First-principles data

Calculations on Cs2NaAuCl6 in I4/mmm (at 6 GPa) with HSE06@PBE yield a theoretical Eg (direct) of 1.629 eV.